First-principles data

Q: What does GGA-PBEsol give for NiTaTi₂ (1 1 0) (P4/mmm) (4.2 Å thin film)?
A: The E_vac − EF is 4.3 eV.

Task: estimate the HSE result for SnMg₇ (1 0 0) (I4/mmm) (6.7 Å thin film).
Answer: computed electronic band gap 0.0 eV